Calculated properties

According to rev-vdW-DF2//r2SCAN+rVV10, the reaction O-H* + O-In(NMe2)2* → (O)2In(NMe2)* + HNMe2 (later ligand exchange; following O-H* + In(NMe2)3 → O-In(NMe2)2* + HNMe2; the grafted In is bonded to two O of the surface) on hydroxylated bixbyite In2O3(111) with 3.4 bridging OH/nm² (surface cell area 1.78 nm²) (remark: r2SCAN+rVV10 missed its lab check on barriers; other bonds change too; the path ends above the lowest product, and the step's own rise may be far lower) has an overall activation energy, largest rise from any state to a later one, with desorption included of 1.93 eV. At the RPBE//r2SCAN+rVV10 level, the reaction O-H* + CoCp(CO)2 → O-Co(CO)2* + CpH (first ligand exchange) on monoclinic HfO2(-111) with hydroxyl coverages of 2.3 OH/nm² (terminal) and 2.3 OH/nm² (bridging) (surface cell area 1.31 nm²) (remark: r2SCAN+rVV10 missed its lab check on barriers; a spin crossing wasn't calculated; the barrier may be largely the molecule's release from another site) shows an overall activation energy, largest rise from any state to a later one, with desorption included of 2.47 eV. According to rev-vdW-DF2, near-surface O diffusion into the Si-terminated ZrSi2(021) slab (axes c < a < b, the most weakly bound atom of an adsorbed layer of 9.8 O atoms/nm² (6 per cell), with the others left on the surface, from its most stable site up to 2.58 Å deep to that 2.58 to 5.16 Å deep) (remark: not checked against measurements; metastable, as a structure with a displaced host atom lies lower) has an energy barrier for the entire pathway, neglecting zero-point vibrational energy of 2.46 eV, a zero-point vibrational energy (ZPVE) correction to the barrier height of -0.02 eV and a frequency factor at 300 °C of 5.5e+12 s⁻¹. At the r2SCAN+rVV10 level, the ligand transfer F* + CH3COCl → Cl* + CH3COF, which hands Cl to a top Al atom (originally bonded to 3 O and 3 F) on surface-fluorinated α-Al2O3(0001), 15.3 F nm⁻² (surface unit cell of 1.37 nm²) (remark: this method missed its lab check on barriers; a higher saddle may lie on the way; a surface atom is also pulled from its site; the product has a lower form; the products lie above the transition state; the saddle covers only part of the step) shows an overall energy barrier, desorption included (largest energy rise from any state to any later state) of 2.99 eV. At the r2SCAN+rVV10 level, the etch step (*N)(*O)2Si(NH2) + HF(g) + NH3(g) → (*N)(*O)SiF(NH2) + *OH + NH3(g) (HF breaking the Si-O back bond, with NH3 as the proton's relay) on amorphous Si2N2O surface with 1.7 NH2/nm², 3.4 OH/nm² and 3.4 NH/nm² (attack on the 1.63 Å bond of the Si with pre-reaction bonds to O (1.63, 1.64 Å) and N (1.71, 1.72 Å), in a cell of 1.18 nm²) (remark: this method missed its lab check on barriers; a better way to the gas may need less; a higher saddle may lie on the way; a proton is already shared or passed in the adsorbed state; its edge-sharing tetrahedra may be unusually reactive; one patch of a glass that a learned potential made; one site of one small amorphous model; other bonds change too; the saddle covers only a later part of the step; the surface is metastable, as it has a lower form) shows an overall activation energy (maximum energy rise from any state to any later state, desorption included) of 1.36 eV. According to HSE06-D3(BJ)//r2SCAN+rVV10, the ligand transfer F* + HBr → Br* + HF, which hands Br to a top La atom (originally bonded to 9 F) on (0001)-oriented LaF3 surface (surface unit cell of 1.33 nm²) (remark: r2SCAN+rVV10 missed its lab check on barriers; a lower path may exist; a more strongly bound state lies off this path) has an overall energy barrier, desorption included (largest energy rise from any state to any later state) of 0.47 eV. According to rev-vdW-DF2//r2SCAN+rVV10, the reaction O-H* + O-Ga(NMe2)2* → (O)2Ga(NMe2)* + HNMe2 (later ligand exchange; following O-H* + Ga(NMe2)3 → O-Ga(NMe2)2* + HNMe2; the grafted Ga is bonded to one O and one OH of the surface) on amorphous SiO2 with 4.1 OH per nm² (1.45 nm² cell) (remark: r2SCAN+rVV10 missed its lab check on barriers; one patch of a glass that a learned potential made; the path ends above the lowest product, and the step's own rise may be far lower; the starting surface has a lower form) has an overall activation energy (maximum energy increase from any state to any later state, including desorption) of 2.24 eV. According to rev-vdW-DF2//r2SCAN+rVV10, the reaction CH3(g) + H* → CH4(g) (abstraction by a radical) at a surface Ge atom on hydrogen-terminated Ge(110) surface (surface cell area 1.36 nm²) (remark: r2SCAN+rVV10 missed its lab check on barriers; no saddle was found) has an overall activation energy, largest rise from any state to a later one, with desorption included of 0.09 eV. According to ωB97M-V//r2SCAN+rVV10, the reaction N-H* + HfCl4 → N-HfCl3* + HCl (first ligand exchange) on Si(100)-(2×1), with one NH2 and one H on each dimer, and every NH2 on the same side of the row (1.18 nm² cell) (remark: r2SCAN+rVV10 missed its lab check on barriers; a higher saddle may lie on the way; the path ends above the lowest product, and the step's own rise may be far lower) has an overall activation energy, largest rise from any state to a later one, with desorption included of 2.41 eV. At the rev-vdW-DF2 level, inward diffusion of Cl at the Cu(111) surface (2.0 Cl atoms/nm², from its most stable site on the surface to that 2.15 to 4.3 Å deep) (remark: not checked against measurements; a whole plane shifted sideways, so it may depend on the slab's size; the saddle leads to a state with a displaced host atom) shows an energy barrier for the entire pathway, neglecting zero-point vibrational energy of 4.77 eV and a zero-point vibrational energy (ZPVE) correction to the barrier height of 0 eV. At the rev-vdW-DF2 level, outward migration of hydrogen at Pt(111) (5 H adatoms per cell (10.6 per nm²), the least tightly bound one going from its lowest-energy absorbed state 2.15–4.3 Å deep to the lowest-energy one up to 2.15 Å deep, the rest staying on the surface) (remark: not checked against measurements) shows an energy barrier for the entire pathway, neglecting zero-point vibrational energy of 0.07 eV, a zero-point vibrational energy (ZPVE) correction to the barrier height of -0.01 eV and a frequency factor at 300 °C of 9.5e+12 s⁻¹. According to BEEF-vdW on rescaled rev-vdW-DF2 geometries, outward migration of oxygen at W(100) (1.2 O atoms/nm², from the lowest-energy site at a depth of 2.15–4.3 Å to the lowest-energy site within 2.15 Å below the surface) (remark: the same calculation in rev-vdW-DF2 missed its lab check) has an energy barrier for the entire pathway, neglecting zero-point vibrational energy of 0.10 eV. At the HSE06-D3(BJ)//r2SCAN+rVV10 level, the reaction O-H* + Zr(NEt2)4 → O-Zr(NEt2)3* + HNEt2 (first ligand exchange) on hydroxylated monoclinic ZrO2(-111), with 4.5 bridging OH per nm² (1.33 nm² cell) (remark: r2SCAN+rVV10 missed its lab check on barriers; a barrierless path may exist; includes a rearrangement after desorption) shows an overall activation energy (maximum energy increase from any state to any later state, including desorption) of 0.20 eV. According to BEEF-vdW on rescaled rev-vdW-DF2 geometries, near-surface P diffusion into the Si-terminated IrSi(011) slab (b < a < c, 1.3 × 10¹⁴ cm⁻² P, initial state the most stable surface site, final state the most stable site up to 2.15 Å deep) (remark: not checked against measurements; a lower route may have been missed; the saddle leads to a state with a displaced host atom) has an energy barrier for the entire pathway, neglecting zero-point vibrational energy of 2.33 eV. According to r2SCAN+rVV10 on rescaled rev-vdW-DF2 geometries, inward diffusion of F at the Si/Ti-terminated Ti5Si3(0001) surface (the most weakly bound atom of an adsorbed layer of 10.4 F atoms/nm² (5 per cell), with the others left on the surface, from its most stable site on the surface to that up to 2.15 Å deep) (remark: not checked against measurements; the slab may have a lower magnetic state; metastable, as a structure with one of the layer's atoms under the surface lies lower) has an energy barrier for the entire pathway, neglecting zero-point vibrational energy of 1.20 eV. At the BEEF-vdW on rescaled rev-vdW-DF2 geometries level, inward diffusion of F at the Ru/Si-terminated CsCl-type RuSi(110) surface (the most weakly bound atom of an adsorbed layer of 5.5 F atoms/nm² (4 per cell), with the others left on the surface, from its most stable site on the surface to that 2.15 to 4.3 Å deep) (remark: not checked against measurements; metastable, as a structure with another adatom moved lies lower; a lower route may have been missed; a lower minimum on the outer side makes the barrier from there higher; the saddle leads to a state with a displaced host atom; the saddle leads to a state with another adatom moved) shows an energy barrier for the entire pathway, neglecting zero-point vibrational energy of 4.88 eV. At the HSE06-D3(BJ)//r2SCAN+rVV10 level, the reaction B2H6(g) → BH3* + BH3(g) (dissociative adsorption; one BH3 stays on the Ge atom) at the two atoms of one dimer (bare Ge and bare P) on H-terminated Ge(001)-(2×1) except at the reaction site (surface cell area 2.56 nm²) (remark: r2SCAN+rVV10 missed its lab check on barriers; a lower path may exist; no saddle was found; the path ends above the lowest product, and the step's own rise may be far lower) shows an overall activation energy, largest rise from any state to a later one, with desorption included of 1.65 eV. At the rev-vdW-DF2//r2SCAN+rVV10 level, the etch step *Al + *OH + HBr(g) → *Al-Br + H2O(g) (HBr turning OH into H2O) on (0001)-oriented AlN whose top aluminum layer is 75% OH-capped and 25% H2O-capped (1.00 nm² supercell) (remark: not checked against measurements; a higher saddle may lie on the way; includes a rearrangement after desorption; other bonds change too; the polar slab has an unscreened field; the saddle covers only a later part of the step; the saddle may be that of another motion; the surface is metastable, as it has a lower form) shows an overall activation energy (maximum energy rise from any state to any later state, desorption included) of 0.52 eV.